DFT results

Task: estimate the r²SCAN result for Li5PtO5 [C2/m].
Answer: site-projected magnetic moment of Pt 0.36 Bohr magnetons

Task: estimate the r2SCAN+U+rVV10 result for CsTl2MoCl6 [P21/c].
Answer: site-projected magnetic moment of Mo 2.15 Bohr magnetons

Q: What does r²SCAN give for KCm2F8 [C2/m]?
A: The site-projected magnetic moment of curium is 6.03 Bohr magnetons.

Q: What does r²SCAN give for Al2IrRhCo2Mn2 [P-4m2]?
A: The site-projected magnetic moment of Mn is 3.24 Bohr magnetons, the site-projected magnetic moment of Rh is 0.23 Bohr magnetons, the site-projected magnetic moment of Ir is 0.09 Bohr magnetons and the site-projected magnetic moment of Al is -0.08 Bohr magnetons.

Task: estimate the r2SCAN+U result for VNbAcO6 [C2].
Answer: site-projected magnetic moment of V 0.79 Bohr magnetons

Q: What does r2SCAN+U+rVV10 give for MnNaK2Cl6 [I4/m]?
A: The site-projected magnetic moment of Mn is 3.76 Bohr magnetons.

Q: What does r2SCAN+U give for Li3Cr2(PO4)2F2 [P-1]?
A: The site-projected magnetic moment of F is 0.03 Bohr magnetons.

Q: What does r2SCAN+rVV10 give for Ba3AuAs [C2/m]?
A: The site-projected magnetic moment of Au is 0.08 Bohr magnetons.

Task: estimate the r²SCAN result for VMn3S6 [R3].
Answer: site-projected magnetic moment of V 1.79 Bohr magnetons

Q: What does r²SCAN give for Ni12IrGe3 [P4/mmm]?
A: The site-projected magnetic moment of Ir is 0.81 Bohr magnetons.

Q: What does r2SCAN+U+rVV10 give for FeMnKCl6 [P312]?
A: The site-projected magnetic moment of Mn is 4.47 Bohr magnetons, the site-projected magnetic moment of Fe is -4.07 Bohr magnetons and the site-projected magnetic moment of Cl is -0.08 Bohr magnetons.

Task: estimate the r²SCAN result for Co8CrZr3 [R3m].
Answer: site-projected magnetic moment of Cr 3.31 Bohr magnetons

Task: estimate the r²SCAN result for PdAgF6 [Cc].
Answer: site-projected magnetic moment of Ag 0.55 Bohr magnetons and site-projected magnetic moment of Pd 0.05 Bohr magnetons

Q: What does r²SCAN give for Pt2CoFe [I4/mmm]?
A: The site-projected magnetic moment of Fe is 3.38 Bohr magnetons, the site-projected magnetic moment of Co is 2.13 Bohr magnetons and the site-projected magnetic moment of Pt is 0.38 Bohr magnetons.

Task: estimate the r2SCAN+rVV10 result for AgCm2Cl8 [C2/m].
Answer: site-projected magnetic moment of Ag -0.34 Bohr magnetons and site-projected magnetic moment of curium 6.70 Bohr magnetons

Task: estimate the r²SCAN result for Mn2CrTi [Fm-3m].
Answer: site-projected magnetic moment of Ti -1.13 Bohr magnetons, site-projected magnetic moment of Cr -3.04 Bohr magnetons and site-projected magnetic moment of Mn 2.94 Bohr magnetons